According to harmonic transition-state theory on optB88-vdW//rev-vdW-DF2, CH$_2$NH* → CH$_2$* + NH* on the Si-terminated C49-TiSi$_2$(021) surface (a < c < b) (remark: the same calculation in rev-vdW-DF2 missed its lab check on barriers; the surface itself rearranges) has a base-10 logarithm of the forward reaction rate constant in s⁻¹ at 200 °C of 5.6, a base-10 logarithm of the forward reaction rate constant in s⁻¹ at 300 °C of 7.0 and a base-10 logarithm of the forward reaction rate constant in s⁻¹ at 400 °C of 8.0.
At the harmonic transition-state theory on RPBE//rev-vdW-DF2 level, the surface reaction Ni(CH$_3$N(CH$_3$)CH$_2$CHN(CH$_3$)CH$_3$)(ads) → Ni(ads) + CH$_3$N(CH$_3$)CH$_2$CHN(CH$_3$)CH$_3$(ads) on NiSi$_2$(111) (Si termination) (remark: an earlier saddle may be higher) shows a base-10 logarithm of the forward reaction rate constant in s⁻¹ at 200 °C of 7.1, a base-10 logarithm of the forward reaction rate constant in s⁻¹ at 300 °C of 8.3, a base-10 logarithm of the forward reaction rate constant in s⁻¹ at 400 °C of 9.0 and a log10 of the backward rate constant in site⁻¹ s⁻¹ at 300 °C and unit coverages of 7.4.
According to harmonic transition-state theory on r²SCAN+rVV10//rev-vdW-DF2, Rh(c-CCHCHCHCH)(C$_2$H$_4$)$_2$* → Rh(C$_2$H$_4$)$_2$* + c-CCHCHCHCH* on Rh(111) (remark: the same calculation in rev-vdW-DF2 missed its lab check on barriers; the saddle has no imaginary mode on a rigid slab; the slab's lower magnetic state isn't used) has a base-10 logarithm of the forward reaction rate constant in s⁻¹ at 200 °C of 6.2, a base-10 logarithm of the forward reaction rate constant in s⁻¹ at 300 °C of 7.4, a base-10 logarithm of the forward reaction rate constant in s⁻¹ at 400 °C of 8.2 and a log10 of the backward rate constant in site⁻¹ s⁻¹ at 300 °C and unit coverages of 10.8.
At the harmonic transition-state theory on r²SCAN+rVV10//rev-vdW-DF2 level, *HCOOH → *HCOO + *H over Ru(0001) (remark: the same calculation in rev-vdW-DF2 missed its lab check on barriers) shows a base-10 logarithm of the forward reaction rate constant in s⁻¹ at 200 °C of 11.6, a base-10 logarithm of the forward reaction rate constant in s⁻¹ at 300 °C of 11.9, a base-10 logarithm of the forward reaction rate constant in s⁻¹ at 400 °C of 12.1, a log10 of the backward rate constant in site⁻¹ s⁻¹ at 300 °C and unit coverages of 1.0 and a reactive sticking coefficient at 300 °C (log10) of 0.0.
At the harmonic transition-state theory on RPBE//rev-vdW-DF2 level, the reaction BC* → B* + C* on Si-terminated IrSi(011) (axes b < a < c) (remark: the surface itself rearranges) shows a base-10 logarithm of the forward reaction rate constant in s⁻¹ at 200 °C of -2.5, a base-10 logarithm of the forward reaction rate constant in s⁻¹ at 300 °C of 0.2 and a base-10 logarithm of the forward reaction rate constant in s⁻¹ at 400 °C of 2.1.
According to harmonic transition-state theory on rev-vdW-DF2, Al(CH₃)Cl₂* dissociation to AlCl₂* + CH₃* on RuAl(100)-Al (remark: this method missed its lab check on barriers) has a base-10 logarithm of the forward reaction rate constant in s⁻¹ at 200 °C of 2.3, a base-10 logarithm of the forward reaction rate constant in s⁻¹ at 300 °C of 4.2, a base-10 logarithm of the forward reaction rate constant in s⁻¹ at 400 °C of 5.5, a log10 of the backward rate constant in site⁻¹ s⁻¹ at 300 °C and unit coverages of 9.5 and a reactive sticking coefficient at 300 °C (log10) of 0.0.
According to harmonic transition-state theory on r²SCAN+rVV10//rev-vdW-DF2, the reaction SiCl2I2* → SiCl2I* + I* on Si-terminated ZrSi2(021) (axes c < a < b) (remark: the same calculation in rev-vdW-DF2 missed its lab check on barriers; the saddle is mainly another motion than the bond's breaking) has a base-10 logarithm of the forward reaction rate constant in s⁻¹ at 200 °C of 12.1, a base-10 logarithm of the forward reaction rate constant in s⁻¹ at 300 °C of 12.0, a base-10 logarithm of the forward reaction rate constant in s⁻¹ at 400 °C of 12.0, a log10 of the backward rate constant in site⁻¹ s⁻¹ at 300 °C and unit coverages of -5.2 and a reactive sticking coefficient at 300 °C (log10) of -0.1.
According to harmonic transition-state theory on rev-vdW-DF2, scission of surface-bound Ir(CO)$_3$ into surface-bound Ir(CO)$_2$ and CO on Ir(111) (remark: this method missed its lab check on barriers) has a base-10 logarithm of the forward reaction rate constant in s⁻¹ at 200 °C of 12.1, a base-10 logarithm of the forward reaction rate constant in s⁻¹ at 300 °C of 12.2, a base-10 logarithm of the forward reaction rate constant in s⁻¹ at 400 °C of 12.3 and a log10 of the backward rate constant in site⁻¹ s⁻¹ at 300 °C and unit coverages of 9.3.
According to harmonic transition-state theory on optB88-vdW//rev-vdW-DF2, the reaction NH3* + Cl* → NH2* + HCl* on Ni/Si-terminated NiSi(010) (axes b < a < c) (remark: the same calculation in rev-vdW-DF2 missed its lab check on barriers; a lower minimum lies just before the saddle) has a base-10 logarithm of the per-site forward rate constant in s⁻¹ at 200 °C and unit coverages of 1.9, a base-10 logarithm of the per-site forward rate constant in s⁻¹ at 300 °C and unit coverages of 4.2 and a base-10 logarithm of the per-site forward rate constant in s⁻¹ at 400 °C and unit coverages of 5.8.
At the harmonic transition-state theory on RPBE//rev-vdW-DF2 level, the reaction CH* → C* + H* on Al-terminated θ-CuAl2(001) shows a base-10 logarithm of the forward reaction rate constant in s⁻¹ at 200 °C of -9.1, a base-10 logarithm of the forward reaction rate constant in s⁻¹ at 300 °C of -5.2, a base-10 logarithm of the forward reaction rate constant in s⁻¹ at 400 °C of -2.4 and a log10 of the backward rate constant in site⁻¹ s⁻¹ at 300 °C and unit coverages of 3.1.
According to harmonic transition-state theory on RPBE//rev-vdW-DF2, the surface dissociation step AlHF* + * → AlH* + F* on Al/Ir-terminated IrAl(110) (remark: a bond is so stretched that an adsorbate may be little more than its pieces) has a base-10 logarithm of the forward reaction rate constant in s⁻¹ at 200 °C of -5.7, a base-10 logarithm of the forward reaction rate constant in s⁻¹ at 300 °C of -2.5 and a base-10 logarithm of the forward reaction rate constant in s⁻¹ at 400 °C of -0.3.
According to harmonic transition-state theory on optB88-vdW//rev-vdW-DF2, the surface reaction MoO$_2$Br$_2$_ads → MoO$_2$Br_ads + Br_ads on Mo(110) with 23.2 × 10¹⁴ cm⁻² of preadsorbed B (cell cross-section 1.12 nm^2) (remark: the same calculation in rev-vdW-DF2 missed its lab check on clean surfaces' barriers; may be too fast, as any rise to the separated fragments isn't counted) has a base-10 logarithm of the forward reaction rate constant in s⁻¹ at 200 °C of 9.1, a base-10 logarithm of the forward reaction rate constant in s⁻¹ at 300 °C of 9.7, a base-10 logarithm of the forward reaction rate constant in s⁻¹ at 400 °C of 10.1 and a reactive sticking coefficient at 300 °C (log10) of -1.9.
At the harmonic transition-state theory on optB88-vdW//rev-vdW-DF2 level, the reaction NH2* → NH* + H* on Si-terminated PtSi(011) (axes b < a < c) (remark: the same calculation in rev-vdW-DF2 missed its lab check on barriers) shows a base-10 logarithm of the forward reaction rate constant in s⁻¹ at 200 °C of -6.0, a base-10 logarithm of the forward reaction rate constant in s⁻¹ at 300 °C of -2.7 and a base-10 logarithm of the forward reaction rate constant in s⁻¹ at 400 °C of -0.5.
At the harmonic transition-state theory on optB88-vdW//rev-vdW-DF2 level, the reaction SiH4* + Cl* → SiH3* + HCl* on Mo/Si-terminated tetragonal MoSi2(110) (remark: the same calculation in rev-vdW-DF2 missed its lab check on barriers) shows a base-10 logarithm of the per-site forward rate constant in s⁻¹ at 200 °C and unit coverages of 0.0, a base-10 logarithm of the per-site forward rate constant in s⁻¹ at 300 °C and unit coverages of 2.2, a base-10 logarithm of the per-site forward rate constant in s⁻¹ at 400 °C and unit coverages of 3.7 and a log10 of the backward rate constant in site⁻¹ s⁻¹ at 300 °C and unit coverages of 12.6.
At the harmonic transition-state theory on r²SCAN+rVV10//rev-vdW-DF2 level, the reaction AlH(N(CH3)2)2* → Al(N(CH3)2)2* + H* on Al/Co-terminated CoAl(110) (remark: the same calculation in rev-vdW-DF2 missed its lab check on barriers; the slab's lower magnetic state isn't used) shows a base-10 logarithm of the forward reaction rate constant in s⁻¹ at 200 °C of 12.7, a base-10 logarithm of the forward reaction rate constant in s⁻¹ at 300 °C of 13.0, a base-10 logarithm of the forward reaction rate constant in s⁻¹ at 400 °C of 13.1, a log10 of the backward rate constant in site⁻¹ s⁻¹ at 300 °C and unit coverages of 13.1 and a reactive sticking coefficient at 300 °C (log10) of 0.0.
According to harmonic transition-state theory on optB88-vdW//rev-vdW-DF2, the surface reaction CHCHCCHCHO* + O* ⟶ CHCHCCHCO* + OH* on the Cu(111) slab (remark: the same calculation in rev-vdW-DF2 missed its lab check on barriers) has a base-10 logarithm of the per-site forward rate constant in s⁻¹ at 200 °C and unit coverages of 2.1, a base-10 logarithm of the per-site forward rate constant in s⁻¹ at 300 °C and unit coverages of 4.0, a base-10 logarithm of the per-site forward rate constant in s⁻¹ at 400 °C and unit coverages of 5.4 and a log10 of the backward rate constant in site⁻¹ s⁻¹ at 300 °C and unit coverages of 2.7.
According to harmonic transition-state theory on optB88-vdW//rev-vdW-DF2, CH$_3$NCH* → CH$_3$N* + CH* on Al-terminated Al$_3$Ti(110) (remark: the same calculation in rev-vdW-DF2 missed its lab check on barriers) has a base-10 logarithm of the forward reaction rate constant in s⁻¹ at 200 °C of 8.0, a base-10 logarithm of the forward reaction rate constant in s⁻¹ at 300 °C of 9.0, a base-10 logarithm of the forward reaction rate constant in s⁻¹ at 400 °C of 9.6 and a log10 of the backward rate constant in site⁻¹ s⁻¹ at 300 °C and unit coverages of -1.1.
At the harmonic transition-state theory on optB88-vdW//rev-vdW-DF2 level, the reaction SiH2N(C(CH3)(NCH3))(CH3)* → SiHN(C(CH3)(NCH3))(CH3)* + H* on Co(0001) (remark: the same calculation in rev-vdW-DF2 missed its lab check on barriers) shows a base-10 logarithm of the forward reaction rate constant in s⁻¹ at 200 °C of 11.1, a base-10 logarithm of the forward reaction rate constant in s⁻¹ at 300 °C of 11.4, a base-10 logarithm of the forward reaction rate constant in s⁻¹ at 400 °C of 11.6 and a log10 of the backward rate constant in site⁻¹ s⁻¹ at 300 °C and unit coverages of 9.9.
According to harmonic transition-state theory on optB88-vdW//rev-vdW-DF2, the reaction BC* → B* + C* on Al/Rh-terminated RhAl(110) (remark: the same calculation in rev-vdW-DF2 missed its lab check on barriers) has a base-10 logarithm of the forward reaction rate constant in s⁻¹ at 200 °C of -2.6, a base-10 logarithm of the forward reaction rate constant in s⁻¹ at 300 °C of 0.2, a base-10 logarithm of the forward reaction rate constant in s⁻¹ at 400 °C of 2.1 and a log10 of the backward rate constant in site⁻¹ s⁻¹ at 300 °C and unit coverages of 6.5.
According to harmonic transition-state theory on RPBE//rev-vdW-DF2, Mo(NH)F$_2$* dissociation to Mo(NH)F* and F* on the Mo/N termination of β-Mo$_2$N(001) has a base-10 logarithm of the forward reaction rate constant in s⁻¹ at 200 °C of 6.9, a base-10 logarithm of the forward reaction rate constant in s⁻¹ at 300 °C of 7.9, a base-10 logarithm of the forward reaction rate constant in s⁻¹ at 400 °C of 8.7 and a log10 of the backward rate constant in site⁻¹ s⁻¹ at 300 °C and unit coverages of 7.6.
At the harmonic transition-state theory on rev-vdW-DF2 level, the surface reaction Rh(CH$_2$CHCH$_2$)(CO)$_2$* → Rh(CH$_2$CCH$_2$)(CO)$_2$* + H* on the Si-terminated MnP-type RhSi(011) surface (axes b < a < c) (remark: this method missed its lab check on barriers; the barrier may be too low, as DFT didn't follow the whole path) shows a base-10 logarithm of the forward reaction rate constant in s⁻¹ at 200 °C of -3.9, a base-10 logarithm of the forward reaction rate constant in s⁻¹ at 300 °C of -0.8, a base-10 logarithm of the forward reaction rate constant in s⁻¹ at 400 °C of 1.4, a log10 of the backward rate constant in site⁻¹ s⁻¹ at 300 °C and unit coverages of -2.8 and a reactive sticking coefficient at 300 °C (log10) of 0.0.
According to harmonic transition-state theory on optB88-vdW//rev-vdW-DF2, the surface dissociation step HfHNCl* + * → HfNCl* + H* on Hf/N-terminated HfN(100) (remark: the same calculation in rev-vdW-DF2 missed its lab check on barriers; the program warned about an electronic state) has a base-10 logarithm of the forward reaction rate constant in s⁻¹ at 200 °C of 2.3, a base-10 logarithm of the forward reaction rate constant in s⁻¹ at 300 °C of 4.3, a base-10 logarithm of the forward reaction rate constant in s⁻¹ at 400 °C of 5.7 and a log10 of the backward rate constant in site⁻¹ s⁻¹ at 300 °C and unit coverages of 8.9.
At the harmonic transition-state theory on r²SCAN+rVV10//rev-vdW-DF2 level, the surface reaction AlH(CH$_3$)$_2$Br* + TiBr$_3$* → Al(CH$_3$)$_2$Br* + TiHBr$_3$* on the Al-terminated γ-TiAl(110) surface (remark: the same calculation in rev-vdW-DF2 missed its lab check on barriers; a bond is so stretched that an adsorbate may be little more than its pieces; the energy of spin polarization is rev-vdW-DF2's; close to its periodic image, so may depend on the cell's size; the barrier may be far too high, as the path may not begin at the reactant's lowest pose; only an estimate, as no saddle converged; the slab's lower magnetic state isn't used) shows a base-10 logarithm of the per-site forward rate constant in s⁻¹ at 200 °C and unit coverages of 7.3, a base-10 logarithm of the per-site forward rate constant in s⁻¹ at 300 °C and unit coverages of 8.2 and a base-10 logarithm of the per-site forward rate constant in s⁻¹ at 400 °C and unit coverages of 8.8.
According to harmonic transition-state theory on RPBE//rev-vdW-DF2, the reaction Ti(N(CH3)2)2(NH2)Cl* → Ti(N(CH3)2)2(NH2)* + Cl* on N/Ti-terminated TiN(100) has a base-10 logarithm of the forward reaction rate constant in s⁻¹ at 200 °C of 8.9, a base-10 logarithm of the forward reaction rate constant in s⁻¹ at 300 °C of 10.1 and a base-10 logarithm of the forward reaction rate constant in s⁻¹ at 400 °C of 10.9.